[mBJ] Al4P3As (P-4m2), +1.5% biaxial strain in the (001) plane (remark: doubtful): CBM effective mass = 0.39 m_e